Compound & Space group & Method & D_calc [g/cm³] & Decomposition energy ΔE_d (compound minus competing phases) [meV per atom] & Cohesive energy [eV/atom] & Total DOS at the Fermi energy [per eV per atom] \\
\hline
Th4O7 & Fd-3m, No. 227 & r²SCAN+rVV10 & 9.94 & 66 & 8.11 & 0.24 \\